Calculated properties

When Zn2InCr3S8 (R-3m) is calculated with r²SCAN and HSE06, the εs is 10.9.

When CuTaO3F (P-1) is calculated with r²SCAN and HSE06, the εs is 10.3.

When BaSr2Si3O9 (P-1) is calculated with r²SCAN, the εs is 9.9.

When YAgP2Se6 (P-31c) is calculated with r²SCAN and r²SCAN+rVV10, the εs is 11.3.

We ran r²SCAN on TaCoGe (F-43m) and found that its εs is 27.5.

We ran r²SCAN+U on Ba2NiPtO6 (P-3m1) and found that its εs is 32.6.

When α-P3N5 (C2/c) is calculated with r²SCAN, the εs is 8.0. In the lab, P3N5 (amorphous) shows a static permittivity of 4.4 (film, 298 K, plasma-deposited, independent of frequency).

When CuPS3 (P42/mnm) is calculated with r²SCAN, the εs is 8.4.

When BaAu2SnSe3S (P1) is calculated with r²SCAN and r²SCAN+rVV10, the εs is 12.7.

We ran r²SCAN and r²SCAN+rVV10 on ordered Mg0.25Hg0.75Te (I-42m) and found that its εs is 17.5.

We ran r²SCAN on ordered Mg0.5Cd0.5S (P-4m2) and found that its εs is 7.5.

We ran r²SCAN on AgBiIn4S8 (R3m) and found that its εs is 15.7.

We ran r²SCAN and r²SCAN+rVV10 on BaSe2 (C2/c) and found that its εs is 10.8.

When BaHfF6 (Cmme) is calculated with r²SCAN (remark: has imaginary modes), the εs is 10.0.

We ran r²SCAN and r²SCAN+rVV10 on C4H4O4N2 (P21/c) and found that its εs is 4.4.

When BaCo2(PO4)2 (P21/c) is calculated with r²SCAN+U and HSE06, the εs is 8.1.